Simulation summary

Q: What does r2SCAN give for an O atom (bonded to 1 In, 1 Ga and 1 Zn; to 2 In, 1 Ga and 1 Zn without the defect; 3.74 Å from the defect) at interstitial H (charge -1; as H on metal; nearest metals In at 1.9 Å, In at 2.1 Å, Ga at 3.1 Å, Ga at 3.1 Å and Zn at 3.4 Å) in a-InGaZnO4 (low density, 5.24 g/cc) (remark: not checked against measurements; a learned potential made the glass; usually not the lowest form at this charge; without the cell's charged background, about 0.2 eV higher per unit of positive charge; with the core hole its sign may differ)?
A: The ΔEB(O 1s, initial state) with respect to the pristine-film O average is 0.01 eV and the initial-state oxygen 1s core-electron binding energy minus that of the same atom without the defect is -0.24 eV.

Task: estimate the r2SCAN on HSE06 geometries result for a hydrogen interstitial neighboring a fluorine interstitial in monoclinic HfO2 (P2_1/c) (charge +1, spin 1/2, about C1 symmetry, nucleus: O with 3 Hf at 2.07 to 2.16 Å and 1 O at 2.23 Å, 2.23 Å from the atom with the most spin).
Answer: eQV_zz/h at the ¹⁷O nucleus -3.22 MHz and atomic spin population (Voronoi partitioning) 0.222 electrons

Task: estimate the r2SCAN+rVV10 result for the reaction NH2(surface) + 1/2 Cl2(g) → Cl(surface) + 1/2 N2(g) + H2(g) on rearranged form of α-cristobalite SiO2(101) with NH2, after replacing 1.2 NH2 per nm² by Cl (1.63 nm^2 surface supercell) (remark: not checked against measurements; the surface is metastable, as it has a lower form).
Answer: mean ΔE_rxn from zero up to this coverage -0.27 eV